Simulation summary

HCl* → Cl* + H* on Cl-precovered Rh(111) (7.0 Cl atoms/nm²), periodic surface cell of 1.01 square nanometres / harmonic transition-state theory on r2SCAN+rVV10//rev-vdW-DF2 (remark: the same calculation in rev-vdW-DF2 missed its lab check on clean surfaces' barriers; the slab's lower magnetic state isn't used) / log₁₀ of the forward rate constant k_f (s⁻¹) at 200 °C 8.9 / log₁₀ of the forward rate constant k_f (s⁻¹) at 300 °C 9.4 / log₁₀ of the forward rate constant k_f (s⁻¹) at 400 °C 9.8 / log10 of the site-normalized backward rate constant in s⁻¹ at unit coverages, 300 °C 7.0
reaction Al(N(CH3)2)2(dmap)* → Al(N(CH3)2)2* + dmap* on Al/Ni-terminated NiAl(110), dmap: 1-dimethylamino-2-propoxide / harmonic transition-state theory on RPBE//rev-vdW-DF2 / log₁₀ of the forward rate constant k_f (s⁻¹) at 200 °C 2.0 / log₁₀ of the forward rate constant k_f (s⁻¹) at 300 °C 4.1 / log₁₀ of the forward rate constant k_f (s⁻¹) at 400 °C 5.6 / log10 of the site-normalized backward rate constant in s⁻¹ at unit coverages, 300 °C 6.2 / log10 of the fraction of gas-phase collisions with the surface that lead to reaction at 300 °C -15.5